Computed values

Q: What does r2SCAN give for monoclinic CaSe$_{2}$O$_{5}$ (calcium diselenite) (space group C2/c, no. 15) (remark: has imaginary modes; without LO-TO splitting)?
A: The maximum zone-center phonon frequency (no LO-TO splitting) is 887 cm-1.

Task: estimate the r2SCAN+rVV10 result for orthorhombic DyCo(CN)$_{6}$·4H$_{2}$O (space group Cmcm, no. 63) (remark: without LO-TO splitting).
Answer: maximum zone-center phonon frequency (no LO-TO splitting) 3745 cm-1

Q: What does r2SCAN give for trigonal SrAl(PO$_{4}$)$_{2}$ (space group P$\bar{3}$m1, no. 164) (remark: has imaginary modes; without LO-TO splitting)?
A: The maximum zone-center phonon frequency (no LO-TO splitting) is 1084 cm-1.

Q: What does r2SCAN+U+rVV10 give for Mn5SnO12 (space group C2/m) (remark: without LO-TO splitting)?
A: The maximum zone-center phonon frequency (no LO-TO splitting) is 637 cm-1.

Q: What does r2SCAN give for orthorhombic Sr$_{3}$SiP$_{4}$ (space group Pnma, no. 62) (remark: without LO-TO splitting)?
A: The maximum zone-center phonon frequency (no LO-TO splitting) is 516 cm-1.

Task: estimate the r2SCAN result for rhombohedral ScInS$_{2}$ (space group R$\bar{3}$m, no. 166) (remark: without LO-TO splitting).
Answer: maximum zone-center phonon frequency (no LO-TO splitting) 314 cm-1

Task: estimate the r2SCAN+U result for monoclinic ZnCoF$_{4}$ (space group P2$_{1}$/c, no. 14) (remark: without LO-TO splitting).
Answer: maximum zone-center phonon frequency (no LO-TO splitting) 518 cm-1

Q: What does r2SCAN+rVV10 give for In3AlSb4 (space group P-43m) (remark: without LO-TO splitting)?
A: The maximum zone-center phonon frequency (no LO-TO splitting) is 296 cm-1.